Crystal  Case  Method  Remark  Areal density of O(film)–W(electrode) contacts [per nm²]  Closest O(film)···W(electrode) contact [Å]  Average O(film)–W(electrode) contact distance [Å]  Areal density of Zr(film)–W(electrode) contacts [per nm²]  Closest Zr(film)···W(electrode) contact [Å]  Average Zr(film)–W(electrode) contact distance [Å]
a shorted capacitor of polar (Pca21) Hf0.5Zr0.5O2 (001) between W(110) electrodes  8 cation planes thick, ordered alloy, bcc W strained to fit the film, abrupt single-domain model, polarization counted from cubic fluorite, with Nb in place of all the outermost cations and 1/2 O added for each outermost cation at its top interface, polarized toward the top interface, at the interface that the polarization points away from  r²SCAN+rVV10  not checked against measurements  18.9  2.07  2.18  13.9  2.94  3.41